Simulation summary

parallel InSe bilayer along the AbbA BccB → AbbA CaaC sliding path, under -4% biaxial strain, stacking listed bottom to top, anions in uppercase; r²SCAN+rVV10 (remark: not checked against measurements); lattice constant (fixed at the lone layer's with this strain) 3.845 Å; change in the electrostatic potential step (vacuum above minus below) 16.9 mV; switchable 2D polarization (half the magnitude of the change in the vertical dipole per area) 0.075 pC/m; interlayer binding energy 15.21 meV/Å²; sliding barrier 14.43 meV per unit cell; sliding barrier per area 1.127 meV/Å²